isolated Cu atom on free-standing monolayer 1H-MoS2 with one ring bounded by three vacant S columns
functional: rev-vdW-DF2 on r²SCAN+rVV10 geometries
remark: not checked against measurements; leaving the opening costs more
energy barrier for passing through the monolayer from the landing site: 1.31 eV

Cu adatom on a free-standing 1T-PtSe2 monolayer with a nearest-neighbour Se divacancy across the layer, one vacancy in the top and one in the bottom face
functional: rev-vdW-DF2 on r²SCAN+rVV10 geometries
remark: not checked against measurements; may not be converged; leaving the opening costs more
energy barrier for passing through the monolayer from the landing site: 0.99 eV

one Mo adatom on freestanding intact graphene with the in-plane lattice expanded by 2% biaxially
functional: RPBE on r²SCAN+rVV10 geometries
remark: not checked against measurements; assumes that the spin changes freely
energy barrier for passing through the monolayer from the landing site: 6.13 eV

single Pt atom on free-standing monolayer 1H-TaS2 with one S of the top layer substituted by O
functional: r²SCAN+rVV10 on rev-vdW-DF2 geometries
remark: not checked against measurements; noisy, as this method makes the sheet falsely magnetic
Ea for penetration of the sheet from above, from the landing site: 2.11 eV
penetration barrier from below, relative to the landing site: 2.66 eV
barrier to cross the sheet from its most stable binding site: 2.66 eV

Zr (single atom) / free-standing 1L h-BN with one V_B
functional: rev-vdW-DF2 on r²SCAN+rVV10 geometries
remark: not checked against measurements; leaving the opening costs more
energy barrier for passing through the monolayer from the landing site: 2.10 eV

one V atom on free-standing monolayer 1T-PtSe2 with two Se vacancies, one in each face and as close as they can be
functional: r²SCAN+rVV10
remark: not checked against measurements; may not be converged; a trap on the path costs more to leave; leaving the opening costs more
energy barrier for passing through the monolayer from the landing site: 0.58 eV

one Cu atom on a free-standing octahedral (1T) SnS2 monolayer missing one S atom from its upper face
functional: r²SCAN+rVV10
remark: not checked against measurements
Ea for penetration of the sheet from above, from the landing site: 1.18 eV
penetration barrier from below, relative to the landing site: 1.89 eV

one Cs atom on free-standing pristine monolayer 1H-NbS2
functional: rev-vdW-DF2
remark: not checked against measurements
energy barrier for passing through the monolayer from the landing site: 13.80 eV

one Co atom on a free-standing octahedral (1T) HfSe2 monolayer missing one Se atom from its upper face
functional: rev-vdW-DF2 on r²SCAN+rVV10 geometries
remark: not checked against measurements
Ea for penetration of the sheet from above, from the landing site: 0.43 eV
penetration barrier from below, relative to the landing site: 1.54 eV

Y (single atom) / free-standing 1L h-BN with one V_N
functional: HSE06+rVV10 on r²SCAN+rVV10 geometries
remark: not checked against measurements; a lower path may be missing; assumes that the spin changes freely
Ea for penetration of the sheet from above, from the landing site: 3.55 eV
penetration barrier from below, relative to the landing site: 3.55 eV

Ir adatom on a free-standing 1H-WS2 monolayer with a nearest-neighbour S divacancy in the top layer
functional: RPBE on r²SCAN+rVV10 geometries
remark: not checked against measurements; the highest hop lies on one face, not in the crossing
Ea for penetration of the sheet from above, from the landing site: 3.60 eV
penetration barrier from below, relative to the landing site: 1.25 eV

one Ti atom on defect-free freestanding single-layer 1T-PtSe2
functional: HSE06+rVV10 on r²SCAN+rVV10 geometries
remark: not checked against measurements; may not be converged; a trap on the path costs more to leave
energy barrier for passing through the monolayer from the landing site: 0.23 eV

one Na atom on free-standing monolayer 1H-WS2 with one S vacancy in the upper face
functional: rev-vdW-DF2 on r²SCAN+rVV10 geometries
remark: not checked against measurements
Ea for penetration of the sheet from above, from the landing site: 8.49 eV
penetration barrier from below, relative to the landing site: 8.12 eV

one aluminum atom on free-standing monolayer 1H-WS2 with a vacancy of one tungsten and all its six sulfur neighbours
functional: r²SCAN+rVV10
remark: not checked against measurements; the empty opening is metastable; the atom falls into the opening, which then holds it; leaving the opening costs more
energy barrier for passing through the monolayer from the landing site: 0.00 eV

one Ru atom on a free-standing octahedral (1T) HfS2 monolayer missing one S atom from its upper face
functional: HSE06+rVV10 on r²SCAN+rVV10 geometries
remark: not checked against measurements; assumes that the spin changes freely
Ea for penetration of the sheet from above, from the landing site: 1.70 eV
penetration barrier from below, relative to the landing site: 2.15 eV

lone titanium atom on a free-standing one-layer 1H-MoSe2 membrane with a small pore of two neighbouring missing Se columns
functional: rev-vdW-DF2 on r²SCAN+rVV10 geometries
remark: not checked against measurements; leaving the opening costs more
energy barrier for passing through the monolayer from the landing site: 0.88 eV
barrier to cross the sheet from its most stable binding site: 0.81 eV

one Na adatom on free-standing monolayer h-BN with a four-atom hole (one N and its three neighbours) whose 6 rim atoms each carry one H
functional: rev-vdW-DF2 on r²SCAN+rVV10 geometries
remark: not checked against measurements
energy barrier for passing through the monolayer from the landing site: 1.24 eV

single Pt atom on unsupported monolayer hexagonal BN with one B vacancy at 4% equibiaxial tensile strain
functional: RPBE on r²SCAN+rVV10 geometries
remark: not checked against measurements; leaving the opening costs more
energy barrier for passing through the monolayer from the landing site: 0.91 eV

one Fe adatom on defective free-standing monolayer 1T-PtSe2 (one Pt vacancy)
functional: r²SCAN+rVV10
remark: not checked against measurements; may not be converged; the atom pulls one of the sheet's from its place; leaving the opening costs more
Ea for penetration of the sheet from above, from the landing site: 4.22 eV
penetration barrier from below, relative to the landing site: 0.78 eV

one Mn adatom on free-standing monolayer h-BN with a four-atom hole (one N and its three neighbours) whose 6 rim atoms each carry one H
functional: r²SCAN+rVV10
remark: not checked against measurements
energy barrier for passing through the monolayer from the landing site: 1.11 eV

Li single atom + V_S(top) + V_S(bottom), same column, in free-standing 1H-NbS2 monolayer
functional: RPBE on rev-vdW-DF2 geometries
remark: not checked against measurements
energy barrier for passing through the monolayer from the landing site: 2.58 eV

Fe single atom + V_Se(top) + V_Se(bottom), same column, in free-standing 1H-WSe2 monolayer
functional: RPBE on r²SCAN+rVV10 geometries
remark: not checked against measurements; assumes that the spin changes freely; leaving the opening costs more
energy barrier for passing through the monolayer from the landing site: 1.84 eV

Cd adatom on porous free-standing graphene lacking one six-atom ring, the 6 dangling-bond edge atoms each capped by one H
functional: rev-vdW-DF2 on r²SCAN+rVV10 geometries
remark: not checked against measurements
energy barrier for passing through the monolayer from the landing site: 2.56 eV

one Ir atom on unsupported monolayer 1H-MoS2 with a 21.8° tilt boundary of pentagon-heptagon pairs, S-S bonded
functional: r²SCAN+rVV10
remark: not checked against measurements; the path didn't fully converge; a trap on the path costs more to leave; assumes that the spin changes freely; leaving the opening costs more
energy barrier for passing through the monolayer from the landing site: 0.81 eV

single Ru atom on free-standing graphene with a C monovacancy whose 3 edge atoms are substituted by N
functional: HSE06+rVV10 on r²SCAN+rVV10 geometries
remark: not checked against measurements
energy barrier for passing through the monolayer from the landing site: 3.44 eV

single Ca atom on bicrystalline freestanding monolayer h-BN, 21.8° tilt boundary, 5-7 ring structure with N-N bonds
functional: rev-vdW-DF2 on r²SCAN+rVV10 geometries
remark: not checked against measurements
Ea for penetration of the sheet from above, from the landing site: 3.14 eV
penetration barrier from below, relative to the landing site: 4.07 eV

one magnesium atom on free-standing monolayer 1H-WSe2 with a vacancy of one tungsten and all its six selenium neighbours
functional: r²SCAN+rVV10
remark: not checked against measurements; the empty opening is metastable; the atom falls into the opening, which then holds it; leaving the opening costs more
energy barrier for passing through the monolayer from the landing site: 0.00 eV

one Cs atom on free-standing graphene with a divacancy whose 4 rim atoms are replaced by N
functional: RPBE on r²SCAN+rVV10 geometries
remark: not checked against measurements
energy barrier for passing through the monolayer from the landing site: 7.72 eV

lone Hf atom on a one-layer-thick, defect-free h-BN membrane without a substrate
functional: HSE06+rVV10 on r²SCAN+rVV10 geometries
remark: not checked against measurements
energy barrier for passing through the monolayer from the landing site: 4.06 eV

one Rh atom on free-standing monolayer 1T-PtSe2 with two Se vacancies, one in each face and as close as they can be
functional: r²SCAN+rVV10
remark: not checked against measurements; leaving the opening costs more
energy barrier for passing through the monolayer from the landing site: 1.37 eV

one Bi atom on a free-standing octahedral (1T) PtSe2 monolayer missing one Se atom from its upper face
functional: RPBE on r²SCAN+rVV10 geometries
remark: not checked against measurements; may not be converged
Ea for penetration of the sheet from above, from the landing site: 2.62 eV
penetration barrier from below, relative to the landing site: 1.03 eV

one Sr atom on free-standing pristine monolayer 1T-PtS2
functional: r²SCAN+rVV10
remark: not checked against measurements; assumes that the spin changes freely
energy barrier for passing through the monolayer from the landing site: 3.86 eV
barrier to cross the sheet from its most stable binding site: 4.03 eV